Computed values

Task: estimate the r2SCAN + T-matrix and Boltzmann transport result for Mo_C in 4H-carborundum (4H polytype, hexagonal (h) C site, charge +2, Mo relaxed off the site, like an interstitial beside a vacancy, no free-carrier scattering, averaged over directions) (remark: this method missed its lab check on dopants that give free carriers; the defect's scattering is probably a little low).
Answer: defect concentration giving ΔκL/κL,0 = −10% at room temperature 1.7e+18 per cm³ and defect concentration giving ΔκL/κL,0 = −50% at room temperature 2.4e+19 per cm³